[MS2] Mo₂RuIrO₈ (#10): average DOS within approximately ±0.4 eV of the Fermi level = 0.501 states/eV per atom
[PBE] Sc₂CO (#187), neutral point defect Liᵢ, 32-atom host supercell: average DOS within approximately ±0.4 eV of the Fermi level = 0.111 states/eV per atom